* CsRb2NbSe3Te (space group Cm): DFT-LDA (remark: doubtful: the cell and its end members may not have kept one structure) Rb3NbSe3Te–Cs3NbSe3Te mixing energy (R3m endmembers as reference) 1.050 meV atom⁻¹